{"compound": "Ba1 Si1", "space_group": "No. 63", "method": "HSE06", "lowest optical phonon at the zone centre (negative if imaginary) [cm⁻¹]": 79.40}
{"compound": "Al3 As3 In1 P1", "space_group": "No. 25", "method": "evGW@r2SCAN", "theoretical band gap [eV]": 2.11}
{"compound": "Ba1 O6 Pt1 Te1", "space_group": "No. 149", "method": "AM05", "mean electron effective mass [m_e]": 1.34}
{"compound": "Co1 Ni1 O2", "space_group": "No. 166", "system": "same cell size and shape as PtCoO2", "method": "PBEsol", "remark": "without LO-TO splitting", "highest zone-center phonon frequency [cm-1]": 581}
{"compound": "Mg2 S1 Se2 Te3 Zn4", "space_group": "No. 6", "method": "PBEsol", "transverse speed of sound in a polycrystal [km/s]": 2.068, "elastic Debye temperature [K]": 233.4}
{"compound": "BaScSe2", "space_group": "R-3m", "method": "PBEsol", "phonon-limited resistivity at 300 K [μΩ cm]": 24.4}
{"compound": "Cr3 Ti1 W2", "space_group": "No. 38", "method": "HSE06", "formation energy [eV/atom]": 0.55}
{"compound": "B2 Ti3", "space_group": "No. 127", "method": "PBEsol", "phonon-limited resistivity at 300 K [μΩ cm]": 43.1}
{"compound": "CsCl-type VRu", "system": "-3% equibiaxial strain in (111), other strain components zero", "method": "SCAN+rVV10", "density of states within about 0.2 eV of the Fermi level [states/eV per atom]": 1.298, "mean Fermi velocity [10⁵ m/s]": 3.625, "energy relative to the unstrained cell [meV/atom]": 50.73, "mean in-plane stress, positive in tension [GPa]": -22.92}
{"compound": "Mo1 P2", "space_group": "No. 36", "method": "r2SCAN", "remark": "doubtful", "electron-phonon coupling constant λ": 0.178, "electrons' mean free path at 300 K [nm]": 16.38}
{"compound": "Y2Se3", "space_group": "C2/m", "method": "r2SCAN", "hole mass (harmonic mean over directions) [m_e]": 0.555, "shear modulus (Hill average) [GPa]": 29.74, "Young's modulus (Hill average) [GPa]": 72.97, "Poisson's ratio (Hill average)": 0.227, "longitudinal speed of sound in a polycrystal [km/s]": 4.204}
{"compound": "CuAgMnSnSe4", "space_group": "I-4", "method": "PET-OMat-S (machine-learned potential)", "elastic constant C44 [GPa]": 21.95, "Poisson's ratio (Hill average)": 0.357, "longitudinal speed of sound in a polycrystal [km/s]": 3.647, "transverse speed of sound in a polycrystal [km/s]": 1.719, "elastic Debye temperature [K]": 195.0}
{"compound": "S5 Se1 Zn6", "space_group": "No. 25", "method": "PBEsol+U", "theoretical band gap [eV]": 2.38}
{"compound": "Ge1 P4 Sn1 Zn2", "space_group": "No. 82", "method": "LDA", "volume [Å³/atom]": 20.4}
{"compound": "Cd2 Ra1 Sb2", "space_group": "No. 164", "system": "at 6 gigapascals", "method": "PET-MAD-S 1.6 (machine-learned potential)", "remark": "without LO-TO splitting", "highest zone-center phonon frequency [cm-1]": 165}
{"compound": "Au1 P1 Sr2", "space_group": "No. 225", "method": "TM", "mean electron effective mass [m_e]": 0.16}
{"compound": "C3 O1 Zr4", "space_group": "No. 221", "method": "TM", "density of states within about 0.4 eV of the Fermi level [states/eV per atom]": 0.266}
{"compound": "zinc-blende GaSb", "space_group": "No. 216", "system": "+2.4% equibiaxial strain in (111), other strain components zero", "method": "PBEsol", "energy relative to the unstrained cell [meV/atom]": 12.16, "mean in-plane stress, positive in tension [GPa]": 2.727}
{"compound": "Ag2CdSnS2Se2", "space_group": "Fmm2", "method": "HSE06", "formation energy [eV/atom]": -0.44}
{"compound": "Ca1 H1 N1", "space_group": "No. 62", "method": "PET-MAD-S 1.6 (machine-learned potential)", "bulk modulus [GPa]": 58}
{"compound": "Cd1 Se3 Te1 Zn3", "space_group": "No. 8", "system": "uniaxial [001] strain of -3%", "method": "LDA", "energy relative to the unstrained cell [meV/atom]": 4.367, "uniaxial stress, positive in tension [GPa]": -1.866}
{"compound": "V2TiO5", "space_group": "Cmcm", "method": "HSE06", "largest spin moment on one atom [μB]": 1.613}
{"compound": "P2 V1 W1", "space_group": "No. 44", "method": "r2SCAN+D3(BJ)-ATM", "formation energy [eV/atom]": -0.72}
{"compound": "Ba1 K4 Se2 Sn1 Te2", "space_group": "No. 6", "method": "mBEEF", "hole mass (harmonic mean over directions) [m_e]": 1.270}
{"compound": "Br6 In2 Na1 Y1", "space_group": "No. 146", "system": "under +3.6% shear between [0001] and [11-20]", "method": "r2SCAN+rVV10+SOC", "energy relative to the unstrained cell [meV/atom]": 0.949, "shear stress [GPa]": 0.252}
{"compound": "Br1 H1 Tl1", "space_group": "No. 71", "method": "HSE06", "theoretical smallest direct gap [eV]": 3.457, "hole mass (harmonic mean over directions) [m_e]": 0.530}
{"compound": "Cs1 O2 Tl1", "space_group": "No. 166", "system": "biaxially strained by -2.25% in the (0001) plane", "method": "r2SCAN", "lowest optical phonon at the zone centre (negative if imaginary) [cm⁻¹]": 52.28, "mean electronic relative permittivity": 4.990, "long-wavelength refractive index (mean over directions)": 2.234}
{"compound": "ZnSiN2", "space_group": "I-42d", "method": "HISS", "theoretical band gap [eV]": 5.30}
{"compound": "K3 Li1 O2", "space_group": "No. 224", "method": "PBEsol", "mean electronic relative permittivity": 3.352, "long-wavelength refractive index (mean over directions)": 1.831, "birefringence (extraordinary less ordinary index)": 0.000}
{"compound": "CdHg2Zn2Te5", "space_group": "I-4m2", "method": "MACE-MPA-0 (machine-learned potential)", "shear modulus (Hill average) [GPa]": 15.46, "Young's modulus (Hill average) [GPa]": 40.85, "elastic constant C11 [GPa]": 63.62, "elastic constant C12 [GPa]": 17.92, "elastic constant C13 [GPa]": 32.21, "elastic constant C33 [GPa]": 51.79}
{"compound": "Ca3 O4 Zn1", "space_group": "No. 6", "method": "rigid-ion Morse (force field)", "bulk modulus [GPa]": 89}
{"compound": "As2 Co1 La1 Ru1", "space_group": "No. 119", "method": "MACE-MPA-0 (machine-learned potential)", "remark": "without LO-TO splitting", "highest zone-center phonon frequency [cm-1]": 269}